## In-Ga-Zn oxide (amorphous, 1:2:1 metal atomic ratio), O atom (neighbours Ga at 1.89 Å (which has 4 O), In at 2.22 Å (5 O), In at 2.23 Å (5 O), In at 2.44 Å (6 O); 1.75 Å from the defect) at an O vacancy (charge +2; the missing O was bonded to 2 In and 1 Ga; nearest metals Ga at 2.0 Å, In at 2.0 Å, In at 2.9 Å, In at 3.4 Å and Ga at 3.5 Å)
r2SCAN with half a core hole results
remark: such values missed their lab check; a learned potential made the glass; includes a lasting rearrangement of the glass
shift of the onset of the O K-edge absorption (relative to the same atom without the defect): -0.01 eV
shift of the centroid of the O K-edge absorption (relative to the same atom without the defect): -0.23 eV